Calculated properties

## luzonite Ga3AlAs4 [P-43m], Fe on Al's site, an ordered alloy
DD-RSH-CAM results
distance between Fe and its nearest neighbor As in the 0 charge state: 2.47 Å
off-center distance of the Fe dopant, charge state 0: 0.00 Å
distance between Fe and its nearest neighbor As in the -1 charge state: 2.50 Å
off-center distance of the Fe dopant, charge state -1: 0.00 Å

## clean Ta(110), surface Ta atom (bonded to 10 Ta, and to N of the adsorbate; 0.2 Å above the adsorbate-free surface's top heavy atom; one of 2 alike) beside intact adsorbed HfCp(NMe2)3, surface coverage 0.81 nm⁻²
r2SCAN+rVV10 results
remark: partly dissociated, with a bond stretched by over 18%
smallest bonded Ta–Ta distance: 2.84 Å
upper end of the Ta–Ta bond-length range: 3.37 Å
surface–adsorbate Ta–N bond length: 2.36 Å